- ScAgSi (P6̄m2): PBEsol ΔH_f -0.52 eV/atom